DFT results

formula  functional  shortest interatomic distance to Ru at the equilibrium adsorption site (lowest in energy) [Å]  vertical distance above the outermost atom of the clean surface, at the minimum-energy site [Å]  net Bader charge at the lowest-energy adsorption site [e]  magnitude of the adatom's Hirshfeld magnetic moment (spin only) at the lowest-energy site [μ_B]
lone Sn ad-atom on Ru(101̄0)  PBEsol  2.72  1.72  0.33  0.00